Relaxed structures from a DFT study of interstitial H near the interface of Al2O3 on In0.5Ga0.5As(110)

They can include metastable forms and reference structures, such as a clean host or a free molecule. Learned potentials proposed many of the starting structures, and made any amorphous part.

A periodic cell (Al60As54Ga30H5In24O90, charge +1), relaxed in r2SCAN:
263
Lattice="11.849 0 0 0 12.4576 0 0.4713 -0.3127 30.4117" pbc="T T T"
As 1.674 4.132 0.101
As 1.642 8.218 0.159
As 7.346 8.271 0.158
As 1.647 12.43 0.283
As 7.819 4.15 0.418
Ga 3.117 6.189 0.459
Ga 9.071 1.905 0.625
Ga 8.889 6.47 0.638
Ga 8.931 10.029 0.708
Ga 2.782 2.096 0.801
Ga 2.754 10.289 0.754
As 7.73 12.286 0.797
H 8.551 12.298 2.07
In 0.213 4.144 2.286
In 0.307 8.208 2.413
In 6.126 4.17 2.473
As 10.44 6.211 2.528
In 6.076 8.205 2.451
In 0.189 12.348 2.463
As 10.51 2.025 2.598
As 4.458 2.127 2.593
As 4.446 6.165 2.565
As 4.417 10.247 2.566
As 10.474 10.227 2.605
In 5.826 12.397 2.659
As 1.649 4.168 4.527
Ga 9.063 2.028 4.632
Ga 2.974 2.102 4.585
As 7.7 4.092 4.581
Ga 3.143 6.16 4.637
Ga 9.067 6.182 4.616
As 1.762 8.228 4.612
As 7.65 8.226 4.572
Ga 3.095 10.316 4.641
Ga 9.05 10.274 4.62
As 1.736 12.398 4.607
As 7.668 12.389 4.581
In 0.144 -0.064 6.689
H 4.807 0.82 6.657
As 10.397 2.008 6.712
As 4.245 2.241 6.736
In 0.123 4.103 6.662
In 6.17 4.09 6.702
As 4.467 6.095 6.721
As 10.379 6.172 6.712
In 0.136 8.238 6.668
In 6.078 8.158 6.682
As 4.469 10.262 6.71
As 10.388 10.32 6.7
In 6.426 11.971 6.79
As 1.72 -0.068 8.782
Ga 9.076 2.037 8.813
As 1.664 4.128 8.796
As 7.679 4.078 8.831
Ga 3.088 6.167 8.783
Ga 9.04 6.167 8.808
As 1.727 8.248 8.752
As 7.67 8.234 8.773
Ga 3.101 10.319 8.789
Ga 9.076 10.287 8.805
As 7.734 -0.06 8.941
Ga 2.989 2.054 8.905
As 4.466 6.155 10.82
As 4.49 10.299 10.804
In 11.988 -0.064 10.886
As 4.432 2.028 10.914
As 10.383 2.013 10.911
In 6.059 4.084 10.911
In 11.969 4.093 10.926
As 10.379 6.169 10.897
In 6.073 8.215 10.86
In 12.008 8.231 10.87
As 10.396 10.303 10.864
In 6.012 -0.046 10.951
As 1.769 -0.096 12.938
Ga 3.125 6.159 12.888
As 1.772 8.24 12.921
Ga 3.161 10.309 12.875
Ga 8.918 10.342 12.859
As 7.594 -0.02 13.023
Ga 3.114 2 13.039
Ga 8.985 2.025 12.99
As 1.769 4.086 12.967
As 7.614 4.103 13.021
Ga 8.999 6.168 12.974
As 7.619 8.224 12.963
In 11.854 -0.119 14.877
In 11.941 8.317 14.947
As 10.267 10.286 14.86
As 4.578 10.384 14.876
As 10.453 2.038 14.992
As 4.391 6.154 14.991
As 10.432 6.163 15.003
In 6.017 4.079 15.149
In 12.04 4.092 15.057
In 6.004 8.209 15.054
As 4.458 1.997 15.163
In 6.228 -0.012 15.32
Ga 2.616 6.458 16.694
Ga 3.021 10.318 16.739
As 1.614 -0.084 16.922
Ga 8.912 10.262 16.925
Ga 2.799 2.039 17.025
As 7.931 3.824 16.998
Ga 9.016 6.02 17.021
As 1.383 8.491 17.146
As 7.573 8.061 17.172
Ga 9.611 1.746 17.336
As 1.504 4.266 17.327
As 7.805 -0.026 17.441
H 3.99 10.44 17.982
H 7.153 3.989 18.288
O 3.584 6.639 18.332
O 10.323 9.988 18.281
O 10.825 2.825 18.457
O 3.396 1.448 18.898
O 9.971 5.545 18.858
O 10.465 0.493 19.016
O 4.976 4.062 19.14
Al 11.342 4.443 19.104
Al 10.971 11.345 19.2
Al 2.098 0.138 19.29
Al 3.786 5.281 19.407
Al 3.855 7.843 19.587
Al 7.03 8.437 19.619
O 5.155 9.022 19.578
Al 9.731 9.099 19.719
O 8.039 9.868 19.68
O 0.779 11.182 19.727
O 8.753 7.657 19.874
Al 11.167 1.824 19.967
Al 4.017 2.679 19.994
O 6.256 11.559 20.069
O 2.768 4.079 20.236
O 3.188 11.275 20.248
O 1.102 1.359 20.274
Al 8.991 6.024 20.255
Al 4.844 10.607 20.331
O 5.927 2.291 20.416
Al 6.237 4.008 20.398
O 0.697 5.695 20.411
O 2.285 8.363 20.35
O 7.34 5.381 20.538
O 4.511 6.495 20.533
Al 1.87 10.106 20.536
O 10.936 3.602 20.745
O 11.274 8.539 20.662
Al 6.304 0.667 20.763
O 10.059 10.747 20.757
Al 8.085 11.191 20.764
Al 0.774 7.39 20.896
O 8.037 0.519 21.104
O 6.688 7.94 21.392
Al 1.651 4.608 21.5
Al 5.93 6.314 21.613
O 10.66 1.181 21.684
O 3.542 2.139 21.679
Al 1.852 1.779 21.803
O 5.439 4.491 21.923
O 9.816 5.927 21.874
Al 11.161 9.95 21.972
O 5.234 0.405 22.085
O 4.962 10.177 22.105
Al 9.001 1.399 22.231
Al 10.2 4.195 22.248
O 1.17 9.965 22.152
O 7.745 10.477 22.395
O 1.132 3.194 22.531
Al 6.441 9.247 22.548
O 8.734 3.134 22.608
O 2.612 5.437 22.721
O 0.556 7.077 22.709
O 1.408 0.491 22.965
Al 4.812 1.969 23.001
Al 10.614 7.15 23.003
Al 11.46 0.415 23.059
O 5.187 6.589 23.181
O 10.402 8.878 23.176
Al 4.746 11.597 23.241
Al 4.312 5.024 23.344
O 11.018 11.238 23.3
O 8.921 0.43 23.714
O 11.12 4.381 23.728
Al 1.947 9.66 23.713
O 2.877 8.179 23.828
O 6.44 1.961 23.895
Al 1.949 6.618 23.916
Al 7.94 11.376 23.95
Al 7.585 3.297 24.11
O 4.262 3.412 24.053
O 3.191 10.891 24.135
O 4.082 0.731 24.169
O 6.119 8.736 24.184
O 6.241 11.676 24.201
Al 0.457 2.99 24.31
O 11.169 1.553 24.37
Al 4.513 7.649 24.407
Al 2.338 0.558 24.492
O 10.113 6.712 24.626
Al 10.698 10.032 24.599
O 6.917 4.753 24.654
O 3.584 6.026 24.916
O 0.679 9.676 24.912
O 2.05 2.23 24.972
O 8.844 10.262 24.961
Al 9.495 1.271 25.229
Al 5.995 0.668 25.273
O 8.811 2.913 25.35
Al 11.219 5.333 25.267
O 0.892 6.396 25.393
Al 3.683 2.785 25.588
O 12.076 3.838 25.869
Al 6.539 8.514 25.901
O 2.046 -0.207 26.046
O 7.706 0.463 25.966
Al 3.312 11.014 25.971
O 7.508 7.015 26.073
O 4.806 8.182 26.133
Al 9.258 7.032 26.155
O 5.014 1.805 26.348
Al 6.838 5.313 26.284
O 4.912 11.46 26.326
O 10.757 10.321 26.376
Al 3.77 5.609 26.646
O 2.983 3.986 26.747
O 10.18 5.646 26.764
O 2.506 9.704 26.829
Al 0.641 9.946 26.766
Al 8.965 10.099 26.788
O 10.075 1.408 26.882
O 7.119 9.818 26.936
O 5.362 5.434 27.084
Al 1.172 6.818 27.138
Al 8.971 3.048 27.152
Al 1.313 3.67 27.263
O 9.436 8.37 27.288
O 2.889 6.959 27.441
O 7.719 4.309 27.482
Al 3.724 8.564 27.526
O 12.139 8.276 27.583
Al 7.904 0.338 27.73
Al 5.739 10.731 27.707
Al 1.75 0.322 27.812
O 0.933 1.974 27.821
O 0.729 5.275 27.954
O 0.489 11.461 27.96
O 9.061 11.465 27.986
Al 4.955 1.215 28.091
Al 11.076 1.854 28.238
O 6.269 -0.124 28.313
O 3.378 0.578 28.258
O 8.024 1.99 28.274
O 10.39 3.502 28.318
Al 10.843 5.205 28.347
O 4.715 9.582 28.508
Al 10.655 8.252 28.614
Al 6.935 3.324 28.849
Al 10.713 11.48 28.775
O 5.416 2.571 29.05
O 10.501 6.604 29.353
O 10.689 0.709 29.505
O 10.577 9.811 29.488
H 4.679 5.885 29.744

A periodic cell (Al60As54Ga30H5In24O90, net moment 1 μB), relaxed in r2SCAN:
263
Lattice="11.849 0 0 0 12.4576 0 0.4713 -0.3127 30.4117" pbc="T T T"
As 7.306 8.417 0.148
As 1.635 4.202 0.168
As 1.597 8.333 0.173
As 1.654 0.092 0.274
As 7.593 4.386 0.442
Ga 3.044 6.287 0.496
Ga 9.067 2.321 0.642
Ga 8.793 6.573 0.621
As 7.798 0.044 0.711
Ga 8.874 10.189 0.663
Ga 2.703 10.392 0.825
Ga 2.784 2.197 0.884
H 8.687 0.151 1.935
In 0.094 0.045 2.384
In 0.192 4.228 2.367
In 0.209 8.322 2.398
In 6.008 8.314 2.424
In 6 4.303 2.522
As 10.38 6.296 2.513
In 5.931 0.013 2.566
As 4.353 6.303 2.608
As 4.388 10.383 2.61
As 10.406 10.359 2.591
As 4.465 2.168 2.654
As 10.437 2.174 2.708
As 1.713 0.04 4.547
As 7.599 8.311 4.546
As 7.599 0.036 4.635
As 1.691 4.228 4.577
As 7.62 4.221 4.604
Ga 9.028 6.274 4.607
As 1.689 8.323 4.595
Ga 8.942 10.382 4.592
Ga 8.959 2.144 4.673
Ga 3.051 2.165 4.695
Ga 3.09 6.278 4.683
Ga 3.041 10.383 4.679
In 11.598 0.04 6.223
In 6.048 0.029 6.736
In 0.141 4.189 6.672
In 6.061 4.188 6.711
As 4.448 6.249 6.741
As 10.364 6.246 6.712
In 0.123 8.312 6.669
In 6.06 8.311 6.669
As 10.289 10.333 6.689
As 4.461 10.397 6.705
As 4.449 2.11 6.755
As 10.295 2.181 6.779
H 1.296 0.048 7.624
As 7.625 0.017 8.833
As 1.704 4.169 8.796
As 7.642 4.165 8.818
Ga 3.08 6.239 8.786
Ga 9.027 6.231 8.803
As 1.703 8.31 8.771
As 7.654 8.301 8.766
Ga 3.176 10.299 8.791
Ga 8.975 10.403 8.79
Ga 8.986 2.084 8.876
Ga 3.173 2.182 8.868
As 1.929 0.009 9.014
As 4.459 6.211 10.832
As 4.524 10.341 10.828
As 10.35 10.358 10.835
In 6.052 0.008 10.93
In 11.906 -0.001 10.909
As 10.354 2.096 10.934
In 11.992 4.143 10.909
In 6.087 4.165 10.929
As 10.383 6.213 10.894
In 6.09 8.25 10.868
In 11.983 8.295 10.875
As 4.485 2.095 10.955
As 1.769 -0.058 12.912
Ga 3.12 6.199 12.888
As 1.762 8.282 12.922
Ga 3.163 10.34 12.868
Ga 8.924 10.379 12.865
As 7.602 0.014 13.03
Ga 3.122 2.041 13.039
Ga 8.988 2.06 13.018
As 1.77 4.12 12.969
As 7.629 4.148 13.047
Ga 9.029 6.2 12.986
As 7.64 8.249 12.969
In 11.869 -0.104 14.87
As 10.277 10.304 14.867
As 4.59 10.405 14.866
As 10.466 2.051 15.007
As 4.389 6.177 14.991
As 10.46 6.186 15.018
In 6.013 8.226 15.047
In 11.963 8.346 14.97
In 12.051 4.104 15.061
As 4.462 2.012 15.169
In 6.016 4.102 15.156
In 6.24 0.006 15.32
Ga 2.623 6.454 16.7
Ga 3.059 10.335 16.743
As 1.621 -0.091 16.919
Ga 8.918 10.257 16.932
Ga 2.807 2.029 17.032
As 7.937 3.822 16.998
Ga 9.032 6.012 17.019
As 7.582 8.053 17.165
As 1.423 8.506 17.164
Ga 9.625 1.734 17.34
As 1.512 4.256 17.33
As 7.813 -0.026 17.449
H 4.045 10.489 17.97
H 7.172 4.001 18.294
O 3.596 6.603 18.335
O 10.331 9.961 18.281
O 10.844 2.794 18.463
O 3.405 1.416 18.897
O 9.986 5.515 18.86
O 10.476 0.46 19.024
O 4.987 4.022 19.136
Al 11.356 4.415 19.114
Al 10.981 11.312 19.209
Al 2.108 0.104 19.29
Al 3.797 5.24 19.406
Al 3.865 7.802 19.593
Al 7.04 8.403 19.613
O 5.161 8.985 19.567
Al 9.745 9.062 19.717
O 8.053 9.832 19.677
O 0.793 11.146 19.722
O 8.763 7.62 19.867
Al 11.176 1.79 19.976
Al 4.03 2.639 19.999
O 6.272 11.518 20.062
O 2.779 4.038 20.232
O 3.196 11.235 20.242
O 1.111 1.322 20.274
Al 9.001 5.987 20.256
Al 4.855 10.572 20.322
O 5.941 2.247 20.401
Al 6.251 3.963 20.393
O 0.705 5.649 20.406
O 2.296 8.318 20.353
O 7.351 5.341 20.534
O 4.522 6.452 20.532
Al 1.879 10.064 20.533
O 10.936 3.564 20.748
O 11.288 8.498 20.654
Al 6.317 0.625 20.761
O 10.075 10.705 20.76
Al 8.097 11.15 20.767
Al 0.785 7.346 20.898
O 8.048 0.475 21.109
O 6.694 7.899 21.382
Al 1.662 4.561 21.499
Al 5.942 6.267 21.609
O 10.668 1.14 21.69
O 3.551 2.097 21.679
Al 1.861 1.734 21.807
O 5.448 4.443 21.913
O 9.822 5.886 21.874
Al 11.176 9.903 21.978
O 5.238 0.357 22.071
O 4.976 10.133 22.091
Al 9.009 1.356 22.24
O 1.185 9.917 22.15
Al 10.198 4.151 22.252
O 7.763 10.425 22.39
O 1.136 3.15 22.524
Al 6.451 9.205 22.543
O 8.734 3.09 22.606
O 2.63 5.387 22.714
O 0.567 7.023 22.705
O 1.409 0.445 22.96
Al 4.822 1.912 23.007
Al 10.627 7.099 23.008
Al 11.461 0.369 23.07
O 5.204 6.535 23.176
O 10.413 8.826 23.173
Al 4.754 11.549 23.236
Al 4.331 4.968 23.346
O 11.033 11.187 23.304
O 8.938 0.382 23.717
O 11.127 4.334 23.724
Al 1.97 9.603 23.712
O 2.893 8.117 23.815
O 6.448 1.9 23.891
Al 1.964 6.558 23.916
Al 7.96 11.328 23.946
Al 7.584 3.24 24.116
O 4.272 3.356 24.051
O 3.215 10.828 24.124
O 4.083 0.673 24.154
O 6.127 8.688 24.173
O 6.262 11.631 24.177
Al 0.46 2.939 24.309
O 11.173 1.504 24.38
Al 4.525 7.589 24.401
Al 2.341 0.516 24.488
O 6.899 4.697 24.637
O 10.123 6.655 24.625
Al 10.715 9.98 24.606
O 3.598 5.963 24.911
O 0.683 9.595 24.891
O 2.058 2.19 24.953
O 8.871 10.215 24.951
Al 6.002 0.589 25.295
Al 9.485 1.225 25.251
Al 11.228 5.278 25.27
O 8.814 2.873 25.35
O 0.908 6.333 25.385
Al 3.689 2.734 25.59
O 12.081 3.786 25.862
Al 6.555 8.446 25.887
O 2.062 -0.253 26.028
O 7.722 0.421 25.974
Al 3.338 10.983 25.968
O 7.52 6.949 26.055
O 4.837 8.077 26.123
Al 9.268 6.967 26.157
O 5.016 1.752 26.341
Al 6.843 5.253 26.272
O 4.954 11.428 26.284
O 10.785 10.265 26.392
Al 3.78 5.544 26.647
O 2.978 3.93 26.745
O 2.557 9.608 26.744
Al 0.693 9.839 26.741
O 10.201 5.595 26.768
Al 8.967 10.038 26.776
O 10.058 1.38 26.904
O 7.128 9.757 26.904
O 5.37 5.341 27.084
Al 1.187 6.74 27.136
Al 8.988 3 27.169
Al 1.304 3.599 27.26
O 9.444 8.312 27.269
O 2.902 6.895 27.441
O 7.74 4.275 27.467
Al 3.752 8.497 27.499
O 12.148 8.192 27.565
Al 5.767 10.691 27.681
Al 1.756 0.239 27.841
Al 7.948 0.306 27.755
O 0.948 1.912 27.811
O 0.63 11.262 27.924
O 9.069 11.395 27.945
O 0.733 5.211 27.957
Al 4.964 1.155 28.09
O 3.413 0.45 28.214
O 6.291 -0.17 28.295
Al 11.083 1.765 28.298
O 8.005 1.974 28.288
O 10.407 3.449 28.321
Al 10.846 5.15 28.365
O 4.734 9.54 28.454
Al 10.661 8.194 28.606
Al 10.797 11.341 28.632
Al 6.904 3.316 28.833
O 5.395 2.531 29.033
O 10.916 0.449 29.369
O 10.475 6.559 29.351
O 10.576 9.744 29.459
H 4.613 5.983 29.787

A periodic cell (Al60As54Ga30H5In24O90, net moment 1 μB), relaxed in r2SCAN:
263
Lattice="11.849 0 0 0 12.4576 0 0.4713 -0.3127 30.4117" pbc="T T T"
As 1.663 4.132 0.111
As 1.618 8.247 0.155
As 7.361 8.27 0.164
As 1.638 -0.003 0.289
As 7.815 4.153 0.424
Ga 3.086 6.21 0.459
Ga 9.071 1.91 0.641
Ga 8.895 6.463 0.654
Ga 8.934 10.038 0.722
Ga 2.776 2.109 0.841
Ga 2.738 10.308 0.776
As 7.726 12.289 0.791
H 8.533 12.307 2.073
In 0.237 4.128 2.327
In 0.28 8.228 2.416
In 6.056 8.218 2.448
In 6.098 4.186 2.471
As 10.456 6.198 2.532
In 0.181 12.366 2.479
As 10.49 2.038 2.616
As 4.457 2.124 2.612
As 4.419 6.181 2.555
As 4.4 10.264 2.576
As 10.455 10.252 2.628
In 5.841 12.401 2.685
As 7.668 8.233 4.54
Ga 8.965 2.054 4.609
As 1.697 4.116 4.559
As 7.641 4.136 4.586
Ga 3.135 6.149 4.648
Ga 9.059 6.182 4.606
As 1.747 8.21 4.598
Ga 9.003 10.319 4.643
As 1.75 12.389 4.613
As 7.604 -0.049 4.653
Ga 3.07 2.058 4.688
Ga 3.085 10.284 4.674
In 11.884 0.003 6.587
In 6.119 8.192 6.647
As 10.306 2.065 6.673
In 0.116 4.099 6.656
In 6.073 4.087 6.702
As 4.473 6.155 6.716
As 10.372 6.175 6.704
In 0.13 8.241 6.655
As 4.535 10.265 6.664
As 10.377 10.325 6.698
In 6.055 -0.059 6.773
As 4.448 2.02 6.751
Ga 3.252 10.075 8.746
As 7.662 -0.051 8.832
As 1.355 0.462 8.777
Ga 9.013 2.033 8.807
Ga 3.08 2.17 8.82
As 7.648 4.098 8.806
As 1.686 4.17 8.77
Ga 3.084 6.172 8.763
Ga 9.03 6.168 8.8
As 1.706 8.191 8.751
As 7.673 8.238 8.765
Ga 9.019 10.329 8.77
H 2.314 11.487 8.761
As 4.467 6.152 10.81
As 4.542 10.261 10.818
As 10.364 10.323 10.835
In 6.043 -0.054 10.901
As 4.438 2.012 10.895
As 10.299 2.074 10.937
In 6.058 4.076 10.902
In 11.976 4.088 10.889
As 10.379 6.17 10.892
In 6.109 8.184 10.874
In 11.987 8.25 10.861
In 11.878 0.003 10.959
Ga 8.916 10.351 12.849
As 1.774 -0.105 12.916
Ga 3.119 6.155 12.865
As 1.761 8.237 12.91
Ga 3.17 10.289 12.851
As 7.581 -0.015 13.017
Ga 3.116 1.998 13.008
Ga 8.939 2.055 13.008
As 1.764 4.079 12.95
As 7.58 4.129 13.044
Ga 9.012 6.159 12.977
As 7.643 8.216 12.98
In 11.864 -0.12 14.862
In 11.942 8.317 14.942
As 10.269 10.289 14.855
As 4.564 10.384 14.878
As 10.454 2.035 14.986
In 12.05 4.083 15.049
As 4.367 6.167 14.987
As 10.445 6.154 15.009
In 6 8.212 15.045
As 4.451 1.994 15.154
In 5.987 4.093 15.161
In 6.225 -0.015 15.31
Ga 2.605 6.464 16.694
Ga 3.013 10.312 16.743
As 1.606 -0.087 16.928
Ga 8.917 10.266 16.919
Ga 2.803 2.031 17.019
As 7.923 3.827 16.998
Ga 9.02 6.019 17.014
As 7.574 8.059 17.169
As 1.368 8.49 17.156
Ga 9.606 1.756 17.317
As 1.507 4.261 17.329
As 7.807 -0.023 17.438
H 3.977 10.43 17.993
H 7.187 3.977 18.317
O 3.585 6.638 18.329
O 10.329 9.986 18.279
O 10.82 2.818 18.458
O 3.404 1.442 18.901
O 9.977 5.539 18.861
O 10.469 0.485 19.026
O 4.978 4.059 19.136
Al 11.346 4.434 19.094
Al 10.981 11.341 19.197
Al 2.105 0.137 19.29
Al 3.787 5.277 19.399
Al 3.863 7.84 19.582
Al 7.039 8.433 19.613
O 5.163 9.019 19.577
Al 9.739 9.097 19.716
O 8.046 9.864 19.679
O 0.787 11.177 19.732
O 8.764 7.654 19.879
Al 11.171 1.819 19.964
Al 4.023 2.676 19.994
O 6.264 11.555 20.068
O 2.775 4.075 20.238
O 1.108 1.357 20.276
Al 9 6.02 20.256
Al 4.852 10.604 20.327
O 3.196 11.275 20.253
O 5.934 2.29 20.413
Al 6.244 4.007 20.39
O 0.71 5.696 20.413
O 2.297 8.36 20.353
O 7.346 5.38 20.538
O 4.518 6.489 20.526
Al 1.881 10.103 20.537
O 10.949 3.6 20.745
O 11.286 8.538 20.66
Al 6.311 0.665 20.759
O 10.067 10.741 20.756
Al 8.094 11.189 20.76
Al 0.786 7.389 20.896
O 8.044 0.516 21.105
O 6.693 7.937 21.389
Al 1.657 4.606 21.499
Al 5.936 6.31 21.608
O 10.668 1.181 21.687
O 3.549 2.137 21.681
Al 1.859 1.777 21.804
O 5.445 4.487 21.918
O 9.825 5.923 21.876
Al 11.173 9.947 21.968
O 5.241 0.402 22.081
O 4.97 10.174 22.102
Al 9.009 1.396 22.23
Al 10.211 4.19 22.248
O 1.182 9.96 22.153
O 7.754 10.473 22.391
O 1.139 3.192 22.533
Al 6.45 9.244 22.544
O 8.743 3.131 22.606
O 2.62 5.433 22.72
O 0.566 7.075 22.71
O 1.416 0.488 22.966
Al 4.821 1.964 23.001
Al 10.625 7.145 23.004
Al 11.468 0.412 23.06
O 5.195 6.584 23.177
O 10.412 8.873 23.172
Al 4.753 11.594 23.238
Al 4.32 5.019 23.34
O 11.028 11.234 23.296
O 8.933 0.426 23.712
O 11.129 4.378 23.731
Al 1.96 9.657 23.715
O 2.888 8.175 23.825
O 6.449 1.955 23.893
Al 1.959 6.614 23.917
Al 7.95 11.372 23.947
Al 7.594 3.291 24.109
O 4.272 3.409 24.053
O 3.203 10.886 24.137
O 4.089 0.725 24.166
O 6.13 8.731 24.18
O 6.252 11.673 24.192
Al 0.467 2.986 24.313
O 11.179 1.549 24.372
Al 4.523 7.644 24.406
Al 2.345 0.555 24.494
O 6.93 4.75 24.647
O 10.124 6.71 24.627
Al 10.708 10.027 24.594
O 3.592 6.022 24.914
O 0.689 9.669 24.908
O 2.061 2.229 24.968
O 8.853 10.256 24.954
Al 9.502 1.266 25.23
Al 5.999 0.653 25.278
O 8.82 2.909 25.347
Al 11.231 5.33 25.271
O 0.902 6.394 25.392
Al 3.692 2.784 25.589
O 12.09 3.835 25.872
Al 6.55 8.511 25.898
O 2.051 -0.21 26.047
O 7.718 0.456 25.963
Al 3.325 11.02 25.976
O 7.521 7.013 26.069
O 4.817 8.177 26.128
Al 9.271 7.032 26.159
O 5.022 1.803 26.344
Al 6.851 5.311 26.279
O 4.931 11.466 26.312
O 10.767 10.321 26.366
Al 3.778 5.607 26.645
O 2.991 3.984 26.747
O 10.191 5.643 26.765
O 2.517 9.704 26.824
Al 0.649 9.946 26.764
Al 8.978 10.098 26.784
O 10.085 1.407 26.88
O 7.131 9.819 26.927
O 5.373 5.432 27.071
Al 1.179 6.819 27.14
Al 8.984 3.048 27.15
Al 1.322 3.667 27.274
O 9.448 8.371 27.287
O 2.897 6.96 27.434
O 7.734 4.31 27.476
Al 3.734 8.562 27.523
O 12.143 8.277 27.577
Al 7.921 0.338 27.73
Al 5.754 10.734 27.699
Al 1.759 0.312 27.83
O 0.944 1.967 27.82
O 0.738 5.276 27.952
O 0.496 11.45 27.959
O 9.074 11.463 27.98
Al 4.966 1.216 28.09
O 3.398 0.556 28.24
Al 11.086 1.849 28.241
O 6.282 -0.122 28.305
O 8.035 1.992 28.267
O 10.404 3.5 28.313
Al 10.852 5.204 28.354
O 4.731 9.584 28.49
Al 10.664 8.252 28.622
Al 6.95 3.327 28.85
Al 10.723 11.477 28.787
O 5.428 2.579 29.034
O 10.51 6.604 29.352
O 10.699 0.703 29.502
O 10.585 9.81 29.491
H 4.638 5.91 29.732
